* KAg2 (space group Imma): PET-OMAD-S (machine-learned potential) bulk modulus B 31 GPa
* CaLa2Cu (space group P4/mmm): DFT (PBEsol) bulk modulus B 31 GPa
* CaBeZn2O4 (space group I-42m): SevenNet-l3i5 (machine-learned potential) bulk modulus B 93 GPa
* Mg4Cu3AgSb4 (space group P-43m): r2SCAN meta-GGA bulk modulus B 73 GPa